Computed values

Ag2SiSe3 in P21/c, (010) surface, 3.4 Å thick by DFT-HSE06 => γ_surf 0.20 J/m2
hexagonal gadolinium(III) oxide, (11-20) surface, 3.7 Å thick by DFT-r2SCAN (remark: doubtful: it includes the strain energy of another functional's geometry) => γ_surf 1.25 J/m2
half-Heusler MgPdSb in F-43m, (110) surface, 19.9 Å film by DFT-PBEsol => γ_surf 1.00 J/m2
Pd2AgSb in Fm-3m, (110) surface, 11.4 Å thick by DFT (LDA) (remark: doubtful: it includes the strain energy of another functional's geometry) => γ_surf 1.12 J/m2